DFT results

ordered NbSe₀.₇₅S₁.₂₅ (P3m1) was studied in PET-MAD-S 1.6 (machine-learned potential) (remark: doubtful: it includes the strain energy of another functional's geometry), where its total energy with respect to the Cm configuration with 58% unlike-atom pairs equals 0.209 meV/atom.
Within DFT-PBEsol, ordered Hg₀.₅Zn₀.₅Se (Cm) is found to have a total energy with respect to the Cm configuration with 58% unlike-atom pairs of 18.05 meV/atom.